Computed values

Compound	System	Method	Remark	(+1/0) charge transition level above the VBM of 4H-SiC [eV]	(0/-1) charge transition level above the VBM of 4H-SiC [eV]
H_i near the SiO2/4H-SiC interface on the polar c-plane faces	3.1 Å past interface 2 into amorphous SiO2 on the 4H-SiC(000-1) C face, bonds to 1 O when charged +1, to 1 O when charged -1	HISS	one site in one model; its rebonding leaves an atom further out short of a bond; the H stays a proton, with its electrons on the stack's own atoms; the same calculation in HSE06 missed its lab check	0.27	2.36